Computed values

Crystal	Functional	Remark	Log10 of the backward rate constant in s⁻¹ (300 °C, per site at unit coverages)
elementary step CH3OH* + O* → CH3O* + OH* on Mo(110)	harmonic transition-state theory on rev-vdW-DF2	this method missed its lab check on barriers	8.3